Computed values

Formula; Symmetry; Method; Average Bader volume of In [Å³]; Average Bader volume of Zr [Å³]; Average Bader volume of S [Å³]
InS8Zr5; C2/m; r²SCAN; 31.9; 13.2; 26.4